r2SCAN meta-GGA run on FeB (iron boride) in Cmcm, #63, Bi atom occupying a Fe lattice site, 1 in 12 finished: energy of substitution = 8.8 eV
r2SCAN meta-GGA run on B2CRh2Y in I4/mmm, #139, (100)-oriented surface, 9.4 Å film finished: average nearest-neighbour interatomic distance = 1.885 Å, extent of the slab's atomic coordinates along the surface normal = 7.611 Å, shortest interatomic distance d_min = 1.452 Å
r²SCAN+D3(BJ)-ATM run on Ba2SrAu3O6 (barium strontium gold oxide) in C2/m, #12 finished: near-Fermi-level density of states (DOS, window half-width ≈ 0.4 eV) = 1.109 states/eV per atom, mixing enthalpy with respect to R-3m BaAuO2 and R-3m SrAuO2 = 1.450 meV atom⁻¹
r2SCAN meta-GGA run on Al4As5In3Sb2 in Cm, #8, Cd atom occupying an In lattice site (site 2 of 3), 1 in 9 finished: unit-cell parameter a = 7.336 Å, b lattice parameter = 4.235 Å, lattice constant c = 24.47 Å, doped-site bond distance d_avg, averaged over the 4 nearest neighbours = 2.626 Å, volume change per atom = -0.191 %